F/Si(111) (1 ML, one F on each top Si), surface F atom (bonded to B of the adsorbate; 2.7 Å above the adsorbate-free surface's top heavy atom) beside reacted BCl3 (split into BCl2F (with F from the slab, with no bond to the surface) and Cl (on Si)), areal coverage of 0.87 per square nanometer by r2SCAN ΔSCF on r2SCAN+rVV10 geometries (remark: its lab check passed, but had no case like this; an idealized termination; other products may be lower) → F 1s binding energy (referenced to the vacuum level of the adsorbate-free surface, calibrated to one measured line) 693.08 eV
AlN(0001), with three F for every four top Al atoms, F atom (bonded to W; F-W 1.83 Å) of intact adsorbed WF6, coverage 1.00 per nm² by r2SCAN ΔSCF on r2SCAN+rVV10 geometries (remark: its lab check passed, but had no case like this; the slab has an unscreened polarization field; the slab's own field lowers the top's lines by roughly 0.55 eV against the substrate's; a bond of the surface opens; less sure, as electrons probably drifted into a level that the hole pulls down) → F 1s binding energy (referenced to the vacuum level of the adsorbate-free surface, calibrated to one measured line) 692.82 eV
amine-functionalized monoclinic HfO2(001) bearing 3.8 bridging NH2 and 3.8 bridging OH groups per square nanometer, F atom (bonded to Si; accepting an H bond from N) of intact adsorbed SiF4, areal coverage of 0.95 per square nanometer by r2SCAN ΔSCF on r2SCAN+rVV10 geometries (remark: its lab check passed, but had no case like this; the surface is metastable, as it has a lower form) → F 1s binding energy (referenced to the vacuum level of the adsorbate-free surface, calibrated to one measured line) 690.84 eV